Computed values

## clean Si(001)-2×1, strained by −1.5% in its plane, reaction Sb (second layer) + Si (top layer) → Sb (top layer) + Si (second layer) (direct exchange between the top two layers; the two bonded atoms swap places directly, with no adatom or vacancy to help), 2.29 nm² cell
r²SCAN+rVV10 results
remark: not checked against measurements
activation barrier: 0.65 eV
reverse barrier: 1.96 eV

## amorphous Si<sub>2</sub>N<sub>2</sub>O surface terminated with 1.7 NH<sub>2</sub>, 3.4 OH and 3.4 NH groups per nm², reaction O-H* + SiH4 → O-SiH3* + H2, supercell area of 1.18 nm²
r²SCAN+rVV10 results
remark: this method missed its lab check on barriers; its edge-sharing tetrahedra may be unusually reactive; one patch of a glass that a learned potential made; the slab has a lower form
activation barrier from the adsorbed state: 1.39 eV
transition-state energy relative to the separated reactants: 1.08 eV

## amorphous TiO<sub>2</sub> surface bearing 4.1 OH groups per nm², reaction O-H* + HfCp(OMe)3 → O-Hf(OMe)3* + CpH (HfCp(OMe)3 = (cyclopentadienyl)trimethoxohafnium), supercell area of 1.46 nm²
ωB97M-V//r²SCAN+rVV10 results
remark: r2SCAN+rVV10 missed its lab check on barriers; a higher saddle may lie on the way; one patch of a glass that a learned potential made
activation barrier from the adsorbed state: 1.34 eV
transition-state energy relative to the separated reactants: -1.07 eV

## a-SiO<sub>2</sub> with chemisorbed Mo(NMe2)3 (OH: 4.1 nm⁻², bound through O, formed from Mo(NMe2)4 + O-H* with HNMe2 released), reaction Mo(NMe2)3* + H2 → MoH(NMe2)2* + HNMe2, supercell area of 1.45 nm²
r²SCAN+rVV10 results
remark: not checked against measurements; a structure isn't fully relaxed; one patch of a glass that a learned potential made; the adsorbed molecule has a nearly broken bond; the slab has a lower form
activation barrier from the adsorbed state: 1.02 eV

## unpassivated, adsorbate-free Si(001) surface, 2×1, reaction AsH3(g) → AsH2* + H* (dissociative adsorption; AsH2 goes to the Si atom and H to the C atom) at the two atoms of one dimer (bare Si and bare C), surface supercell of 2.36 nm²
HSE06-D3(BJ)//r²SCAN+rVV10 results
remark: r2SCAN+rVV10 missed its lab check on barriers
activation energy from the adsorbed state: 0.65 eV
transition-state energy relative to the separated reactants: -0.27 eV
reverse barrier: 2.51 eV

## uncovered Mo(110) surface, etch step CH3F(g) → CH3 (on 3 Mo) + F (on 3 Mo) (CH3F breaking its C-F bond), cell area 1.12 nm²
rev-vdW-DF2//r²SCAN+rVV10 results
remark: not checked against measurements; its electronic state is in doubt
activation energy from the adsorbed state: 0.76 eV
overall activation barrier (maximum energy increase from any state to a subsequent one): 0.76 eV

## AlN(0001), with NH2 on three in four of the top Al atoms and NH3 on the rest, carrying the product of N-H* + Mo(NtBu)2(NMe2)2 → N-Mo(NtBu)2(NMe2)* + HNMe2, reaction Mo(NtBu)2(NMe2)* + H2 → MoH(NtBu)(NHtBu)(NMe2)*, 1.00 nm² cell
HSE06-D3(BJ)//r²SCAN+rVV10 results
remark: not checked against measurements; the polar slab has an unscreened field; the precursor's own reaction is doubtful
activation barrier from the adsorbed state: 1.89 eV
transition-state energy relative to the separated reactants: 1.78 eV
energy change of reaction from isolated reactants to adsorbed products: 0.57 eV

## hydrogen-terminated germanium (110) with one Ge-H bond per top-layer atom, etch step (*Ge)(*GeH)2GeF + HF(g) + NH3(g) → (*Ge)(*GeH)GeF2 + *GeH2 + NH3(g) (HF breaking the Ge-Ge chain bond, with NH3 as the proton's relay), in-plane cell area of 1.36 nm²
HSE06-D3(BJ)//r²SCAN+rVV10 with a ωB97M-V cluster correction results
remark: r2SCAN+rVV10 missed its lab check on barriers
activation energy from the adsorbed state: 2.46 eV
transition-state energy relative to the separated reactants: 1.56 eV
E(TS) − E(adsorbed products): 1.32 eV